Formula; Space group; Theory; Remark; Energy of formation [eV/atom]
Zr4Cu4Si3Ge; Pm, No. 6; r2SCAN+rVV10; -; -0.71
Cs2AgIrCl6; Fm-3m; AM05; doubtful: it includes the strain energy of another functional's geometry; -1.03
CoCu6; R-3, No. 148; PET-OMat-S (machine-learned potential); -; 0.09
NbRuFeIn; F-43m, No. 216; r²SCAN; -; -0.06
TiNi2Pd2Cu3; P4mm, No. 99; PET-OMat-S (machine-learned potential); -; -0.27
Rh2Ga2Ge; P-3m1, No. 164; PBEsol; -; -0.52
ZrScTi2V2Ru2; P-4m2, No. 115; HSE06; -; -0.57
WRuCu; I4mm, No. 107; SG4; -; 0.19
AlRuNi2C; P4/mmm; r²SCAN; -; -0.21
Ir3Se2Te4; C2/m, No. 12; PET-OMat-S (machine-learned potential); -; -0.30
C10H10CuN2S8; P-1, No. 2; LDA; doubtful: it includes the strain energy of another functional's geometry; -0.04
Fe2AuNi4; Imm2, No. 44; HSE06; doubtful: it includes the strain energy of another functional's geometry; -0.07
VNiPd; Pmmn, No. 59; PET-OMat-S (machine-learned potential); -; -0.22
HfSn7B4N4; Cm, No. 8; r²SCAN; -; 0.21
SrNiBr6; R-3, No. 148; HSE06; -; -0.98
Sn6Ge3Si5; R3m, No. 160; PET-OMAD-S (machine-learned potential); -; 0.12
AgCu4NiSn2; Pm, No. 6; PBEsol; -; -0.02
ZrAuAl; Imma, No. 74; LAK; doubtful: it includes the strain energy of another functional's geometry; -0.51
Nb4Ir3Pt; P2/m, No. 10; LDA; doubtful: it includes the strain energy of another functional's geometry; -0.58
In2AlN2P; P3m1, No. 156; HSE06; doubtful: it includes the strain energy of another functional's geometry; -0.24
Mn4Rh4Ir3PtSi4; P-43m, No. 215; SCAN+rVV10; doubtful: it includes the strain energy of another functional's geometry; -0.69
MgLa2SnO6; R-3; WC; -; -2.99
Cd2SSe; Cccm, No. 66; SevenNet-0 (machine-learned potential); -; -0.49
AgAu8In3; R3m, No. 160; PET-OMat-S (machine-learned potential); -; -0.06